Simulation summary

Formula	Symmetry	Functional	Volume [Å³/atom]
rhombohedral BeCd₂Te₄Zn	R3m, no. 160	MS0	29.9